Computed values

Compound  Case  Functional  Remark  ΔG of the reactant complex vs. separated reactants (25 °C) [kJ mol⁻¹]  Gibbs free energy of the first transition state (Si-O bond formation) relative to the separated reactants at 25 °C [kJ mol⁻¹]  ΔG(INT1, adduct) at 25 °C relative to separated reactants [kJ mol⁻¹]  Relative free energy of TS2 at 25 °C (Si-P cleavage, separated reactants taken as zero) [kJ mol⁻¹]  G_rel of intermediate 2 after bond scission and attachment of a new group to the center (25 °C, reference: separated reactants) [kJ mol⁻¹]  ΔG_TS3 (relative to separated reactants, P-O formation, O-O cleavage, T = 25 °C) [kJ mol⁻¹]
the aqueous oxidation of the Si-P bond of Si(OH)3-PH2 (a cluster model of phosphorus-doped silicon) by HO2⁻  3 further explicit waters, etchant at 1 mol/L, multistep oxidation  ωB97M-V/SMD//B3LYP-D4  this method missed its lab check  -19.2  19.3  1.6  14.2  -18.3  31.6